Compound, Case, Functional, Remark, Lower limit of log10 of the uptake rate on Ru(0001) over that on SiO2 (150 °C), Lower limit of log10 of the uptake rate on Ru(0001) over that on SiO2 (250 °C), Upper limit of log10 of the uptake rate on Ru(0001) over that on SiO2 (150 °C), Upper limit of log10 of the uptake rate on Ru(0001) over that on SiO2 (250 °C)
bare Ru(0001) vs. a-SiO2 (4.1 OH/nm²), "initial uptake of (1-ethyl-1,4-cyclohexadiene)(ethylbenzene)ruthenium after the inhibitor butylphosphonic acid (100 Pa; a layer with a one-molecule gap in each cell wherever it stays), p_precursor = 10 Pa", transition-state theory on rev-vdW-DF2//r2SCAN+rVV10 (no better than guessing on published processes), "this method missed its lab check on sticking probabilities; first steps on ideal surfaces, not a film's selectivity; one patch of a glass that a learned potential made; the limits are for a further step that takes 1 s or no time; the reference surface relaxed to a lower form; the slab has a lower form; this approach missed its lab check on selectivity; uptake on Ru(0001) may be too low; uptake on SiO2 is rough", -32.4, -25.7, -25.2, -20.6